crystal & case & functional & remark & result \\
\hline
bixbyite In2O3 & indium vacancy next to interstitial hydrogen, net charge -2, at the In lattice position having 6 O atoms 2.13 to 2.23 Å away & DFT (r2SCAN) & such values missed their lab check, which had only other elements & initial-state In 3d binding-energy shift from the perfect crystal (one atom 3.1 Å from the defect's centre) -0.59 eV; initial-state In 3d binding-energy shift from the perfect crystal (mean over 2 atoms 3.3 Å from the defect's centre) -0.37 eV; initial-state In 3d binding-energy shift from the perfect crystal (one atom 3.5 Å from the defect's centre, the lower in value of 2 sorts there) -0.87 eV; initial-state In 3d binding-energy shift from the perfect crystal (one atom 3.5 Å from the defect's centre, the higher in value of 2 sorts there) -0.65 eV; initial-state In 3d binding-energy shift from the perfect crystal (one atom 3.6 Å from the defect's centre) -0.94 eV; initial-state In 3d binding-energy shift from the perfect crystal (one atom 3.8 Å from the defect's centre, the lower in value of 2 sorts there) -1.01 eV \\
CN adsorbed on Si/Ti-terminated Ti5Si3(0001) & - & r2SCAN+rVV10//rev-vdW-DF2 & the same calculation in rev-vdW-DF2 missed its lab check; run without spin, with rev-vdW-DF2's change with spin added; the program warned about an electronic state & formation energy (against CH4(g), NH3(g) and H2(g)) 0.47 eV \\
indium gallium oxide (amorphous, 1 In per 1 Ga) & Ga atom (bonded to 5 O; 3.18 Å from the defect) at an O vacancy (charge +2; the missing O was bonded to 1 In and 2 Ga; nearest metals In at 2.1 Å, Ga at 2.2 Å, Ga at 2.3 Å, Ga at 2.7 Å and Ga at 3.2 Å) & DFT (r2SCAN) & not checked against measurements; a learned potential made the glass; includes a lasting rearrangement of the glass; without the cell's charged background, about 0.2 eV higher per unit of positive charge; with the core hole its sign may differ & initial-state Ga 1s binding-energy shift (relative to its element's mean in the defect-free film) -0.38 eV; initial-state Ga 1s binding-energy shift (relative to the same atom without the defect) -0.17 eV \\
wurtzite AlN with 8.33% Yb on the cation sublattice & zero stress, single Al44Yb4N48 SQS, lowest-energy unconstrained switching path found, 48 f.u. reversed & DFT-LDA & not checked against measurements & switching barrier 77.5 meV per formula unit \\
indium zinc oxide (amorphous, 1 In per 5 Zn) & O atom (bonded to 1 In and 3 Zn at 2.01 to 2.12 Å), melt-quench model no. 2, without defects & HSE06 on r2SCAN geometries & such values missed their lab check; a learned potential made the glass; the sign means little, as η is near 1 & quadrupole coupling C_Q of ¹⁷O 2.94 MHz \\
one H atom captured in an O vacancy in a-InGaZnO_x (In:Ga:Zn = 1:1:2) & site-averaged & DD-PBE0 + transition-state theory with r2SCAN prefactors & a learned potential made the glass; not checked against measurements & log10 of the lowest-barrier hop's rate per second (charge +1, H moves among the metals, at 100 °C) -11.1; log10 of the lowest-barrier hop's rate per second (charge +1, H moves among the metals, at 250 °C) -4.1; log10 of the lowest-barrier hop's rate per second (charge +1, H moves among the metals, at 400 °C) -0.2 \\
ZrO2 + 6.25 at.% Sc (cation basis), orthorhombic Pbca, antipolar, with 1.56% of O sites empty to balance the dopant charge & Zr30Sc2O63 SQS supercell, one configuration, matched to the polar phase's (111) plane at +2% biaxial strain, own lowest-energy orientation & r2SCAN+rVV10 & not checked against measurements & shortest edge of the pseudocubic cell 5.081 Å; middle edge of the pseudocubic cell 5.141 Å; longest edge of the pseudocubic cell 5.289 Å \\
the gas-phase dissociative ionization e⁻ + TiI2 → TiI + I⁺ + 2 e⁻ & - & B2GP-PLYP-D3(BJ)//ωB97X-D3(BJ) & not checked against measurements; includes a large, rough spin-orbit shift & thermochemical threshold energy at 0 K 13.98 eV \\
an O vacancy with added S near the interface of amorphous Al2O3 on amorphous In3GaZn2O8 & 0.4 Å into the amorphous In3GaZn2O8 from interface 1 & hybrid DFT (HSE06) & one site in one model; a metastable level; the glass itself may hold the carrier; the passivant doesn't stay bonded at the defect; includes a wider rearrangement of the stack; this method missed its lab check & transition level above valence band of amorphous In3GaZn2O8 (+3/+2) 0.94 eV \\
a-In–Ga–Zn–O with cation ratio In:Ga:Zn = 2:1:2 & Zn atom (with a share of the trapped electrons; neighbours O at 2.01, 2.14 and 2.16 Å; nearest metal In at 2.66 Å; 2.72 Å from the defect) at interstitial H (charge -1; as a hydroxyl; nearest metals Zn at 2.5 Å, In at 2.6 Å, Ga at 2.6 Å, Zn at 2.6 Å and Zn at 2.7 Å) & DFT (r2SCAN) & not checked against measurements; a learned potential made the glass; it may ionize in a larger cell; metals trap two of the electrons, and in HSE06 such forms are almost never as stable as charge +1; without the cell's charged background, about 0.2 eV higher per unit of positive charge; with the core hole its sign may differ & initial-state Zn 1s binding-energy shift (relative to its element's mean in the defect-free film) 0.94 eV; initial-state Zn 1s binding-energy shift (relative to the same atom without the defect) 1.06 eV \\
a-In–Ga–Zn–O with cation ratio In:Ga:Zn = 2:1:1 & In atom (bonded to 5 O and 1 H; to 6 O without the defect; 2.07 Å from the defect) at interstitial H (charge -1; as H on metal; nearest metals Zn at 1.7 Å, Zn at 1.8 Å, In at 2.1 Å, In at 3.1 Å and In at 3.3 Å) & LAK on r2SCAN geometries & such values missed their lab check, which had only other elements; a learned potential made the glass; usually not the lowest form at this charge & quadrupole coupling C_Q of ¹¹⁵In -167 MHz \\
SiCH2CHCH2 adsorbed on Si-terminated PtSi(011) (axes b < a < c) & - & RPBE//rev-vdW-DF2 & the same calculation in rev-vdW-DF2 missed its lab check & formation energy (against CH4(g), SiH4(g) and H2(g)) 2.67 eV \\
SiO2 (amorphous, surface OH: 4.1 nm⁻²) & band of the rock of CH2 bonded to C and Si (mixed with the rock of CH3 bonded to C; one mode per cell) at the reacting site after the step O-H* + Si(nPr)Cl3 → O-Si(nPr)Cl2* + HCl, simulation cell of 1.5 nm² & DFT (PBEsol) & not checked against measurements; one small patch, and a learned potential made the glass; the product may have lower forms & infrared intensity (per cell, field normal to the surface) 0.0 km/mol \\
amorphous In-Ga-Zn oxide (In:Ga:Zn = 5:1:6) & In atom (neighbours O at 2.05, 2.07, 2.16, 2.19 and 2.22 Å; nearest metal In at 3.14 Å), defect-free, quenched sample 2 & HSE06 ΔSCF on r2SCAN geometries & not checked against measurements; a learned potential made the glass & core-level In 3d binding-energy shift (relative to its element's mean in the defect-free film) 0.15 eV \\
amorphous gallium zinc oxide (Ga:Zn = 1:2) with self-trapped holes forming a peroxide defect of charge +2 & on atoms within a few Å of an O site at the top of the valence band, originally bonded to Zn at 1.89 Å, Zn at 1.94 Å, Zn at 1.96 Å, Zn at 1.97 Å, Fermi level at the conduction band minimum, against the perfect film & HSE06 (relaxed in HSE06) & a learned potential made the glass; not checked against measurements, and a related check on crystals missed; one site in one model & formation energy (charge +2) 4.92 eV \\
process C2F5CN(g) + e⁻ → CF3CFCN(g) + F⁺(g) + 2e⁻ & parent molecule: pentafluoropropionitrile & r2SCAN-D4//ωB97X-D3(BJ) & - & thermochemical threshold energy at 0 K 21.82 eV \\
gas-phase reaction Hf(NMe2)4(PH3) → Hf(NMe2)4 + PH3 & - & ωB97M-V//PBE0-D3(BJ) & not checked against measurements & bond dissociation enthalpy at 298 K 15.6 kJ/mol; Gibbs energy of reaction at 298 K and 1 bar -30 kJ/mol; Gibbs energy of reaction at 500 K and 1 bar -62 kJ/mol; Gibbs energy of reaction at 700 K and 1 bar -92 kJ/mol \\
the gas-phase dissociative ionization e⁻ + Mo(SiMe3)F5 → Mo(SiMe3)F4⁺ (rearranged) + F + 2 e⁻ & - & ωB97M-V//ωB97X-D3(BJ) & not checked against measurements; the neutral has a lower form & thermochemical threshold energy at 0 K 10.32 eV \\
Cu(111) (clean surface) & reaction Ru(EtCp)2 → C14H17Ru* + H* (by C-H scission; Ru(EtCp)2 = bis(ethylcyclopentadienyl)ruthenium) at a full inhibitor layer of iodoethane (bound by EtI → C2H5* + I*; 2.7 per nm²), less one molecule per cell,, supercell area of 1.48 nm² & r2SCAN+rVV10 & an unconfirmed saddle & reacting C-H distance at the transition state 1.66 Å; reacting H-Cu distance at the transition state 1.77 Å; reacting C-Cu distance at the transition state 2.06 Å \\
elementary step AlH(CH3)2Cl* + * → Al(CH3)2Cl* + H* on Al3Ta(110) with Al termination & - & harmonic transition-state theory on RPBE//rev-vdW-DF2 & - & log10 of the forward rate constant in s⁻¹ (200 °C) -0.1; log10 of the forward rate constant in s⁻¹ (300 °C) 2.0; log10 of the forward rate constant in s⁻¹ (400 °C) 3.5; log10 of the backward rate constant in s⁻¹ (300 °C, per site at unit coverages) 5.3 \\
orthorhombic Pca2_1 ZrO2 with Al and Gd on 3.12% and 3.12% of the cation sites and compensating V_O on 1.56% of the O sites & zero stress, single Zr30AlGdO63 SQS, single domain, axis 1 ∥ long axis, axis 3 ∥ P (fluorite reference) & r2SCAN+rVV10 & not checked against measurements & piezoelectric constant d33 -2.8 pm/V; piezoelectric constant d31 -3.1 pm/V; piezoelectric constant d32 -2.8 pm/V; piezoelectric constant d15 -2.7 pm/V; piezoelectric constant d24 10.7 pm/V; piezoelectric constant d33,f of a clamped film (along c) -4.56 pm/V \\
SiCH3 adsorbed on Mo(110) & - & rev-vdW-DF2 & this method missed its lab check & formation energy (against CH4(g), SiH4(g) and H2(g)) -1.35 eV \\
substitutional Cl at the O site in a-InGaZnO with In:Ga:Zn = 3:2:1 & nearest neighbors of the original O atom: Ga (1.89 Å), Zn (1.94 Å), In (2.18 Å), In (2.49 Å) & DFT (r2SCAN) & a learned potential made the glass; not checked against measurements; one site in one model; in a larger cell the conduction band may take its electrons & transition level below conduction band (+1/-1) -1.49 eV \\
MoOCl on β-Mo2N(001) with both Mo and N atoms in the terminating layer & - & RPBE//rev-vdW-DF2 & the same calculation in rev-vdW-DF2 missed its lab check & adsorption energy (negative if bound) -4.45 eV; formation energy (against Mo(s), HCl(g), H2O(g) and H2(g)) -1.71 eV \\